Simulation summary

- CaScPt2Ga (space group I-4m2): r²SCAN Sc 3d electron count per atom (filled states) 1.8, mean energy of the filled scandium 3d states measured from the Fermi level -2.78 eV, Pt 5d electron count per atom (filled states) 9.1, mean energy of the filled platinum 5d states measured from the Fermi level -3.65 eV, Ga 4s electron count per atom (filled states) 1.3, mean energy of the filled gallium 4s states measured from the Fermi level -6.76 eV
- La₃Ru₂In₃ (space group C2/m): r²SCAN mean Bader atomic volume of lanthanum 24.3 Å3, mean Bader atomic volume of ruthenium 22.9 Å3, mean Bader atomic volume of indium 29.3 Å3
- YRhIn (space group Pnma): r²SCAN real part of the relative permittivity at 633 nm 3.8, ε_2 at 633 nm 17
- MgPoO₃ (space group Pnma): r²SCAN energy above hull (E_hull) 0.0 meV/atom, cohesive energy (E_coh) 4.33 eV/atom, ρ_calc 7.75 g/cm^3, formation energy with SOC -1.725 eV/atom
- Pd3GeSe (space group Pmc21): r²SCAN Pd 4d electron count per atom (filled states) 9.2, mean energy of the filled palladium 4d states measured from the Fermi level -3.48 eV, Ge 4s electron count per atom (filled states) 1.5, mean energy of the filled germanium 4s states measured from the Fermi level -9.27 eV, Ge 4p electron count per atom (filled states) 2.5, mean energy of the filled germanium 4p states measured from the Fermi level -4.29 eV
- Cs2LaGaCl6 (space group Fm-3m): r2SCAN+rVV10 electron DOS mass m_de 30 m_0, 300 K effective density of conduction-band states N_C 4.2e+21 cm^-3, splitting between the lowest and second-lowest conduction bands 0.03 eV, m_h* 0.67 m_0, hole DOS mass m_dh 1.6 m_0, effective density of states in the valence band at room temperature 5e+19 cm^-3
- Rb₂UTe₃ (space group C2/m): r2SCAN+rVV10 shifted to the HSE06 gap refractive index extrapolated to infinite wavelength 2.34, high-frequency relative permittivity 5.45, index of refraction at 589 nm 2.56, long-wavelength birefringence 0.152, optical anisotropy Δn (589 nm) 0.198, threshold energy for direct absorption of 1 per micrometer 2.01 eV
- PbTi₂O₅ (space group Pmmn): r2SCAN shifted to the HSE06 gap real part of the refractive index for E ∥ a at 589 nm 2.18, refractive index n along [010] at λ = 589 nm 2.18, refractive index n in the crystallographic c direction at λ = 589 nm 2.32
- YRh₄ZnAl₂ (space group P4/mmm): r²SCAN enthalpy of formation -0.9 eV/atom
- Mg₆Zn₂Al (space group Immm): r²SCAN R at λ = 450 nm 86 %, R at λ = 550 nm 85 %, R at λ = 633 nm 85 %, R at λ = 650 nm 85 %
- elpasolite Rb₂NaYF₆: r²SCAN pressure derivative of the band gap 125 meV/GPa, theoretical volumetric deformation potential of the energy gap -5.10 eV, theoretical dE_g^dir/d ln V -5.10 eV, modulus of hydrostatic compression 40.9 GPa
- Hf₆RhIn₂ (space group P6̄2m): r²SCAN R at λ = 450 nm 48 %, R at λ = 550 nm 50 %, R at λ = 633 nm 50 %, R at λ = 650 nm 51 %